DFT results

* monoclinic HfO2 (P21/c), S on O's site next to Ti on Hf's site, charge +1, spin 1/2, on the O site with 3 Hf at a mean 2.08 Å, about C1 symmetry, nucleus: Hf with 6 O at 2.07 to 2.19 Å and 1 S at 2.49 Å, 2.49 Å from the atom with the most spin: HSE (remark: this charge is never the stable one) local spin population from Voronoi analysis 0.000 electrons, p-projected spin magnetization within the atom's PAW sphere -0.001 electrons, atomic d spin population ρd (PAW sphere) -0.002 electrons
* 4H-silicon carbide (P6_3mc), nearest-neighbor B_Si–C_Si pair, 4H polytype, charge 0, spin 1/2, on the quasi-cubic site of Si and the quasi-cubic site of Si, about C1 symmetry, nucleus: Si with 4 C at 1.86 to 1.92 Å, 1.92 Å from the atom with the most spin: DD-PBE0 on HSE06 geometries local spin population from Voronoi analysis 0.013 electrons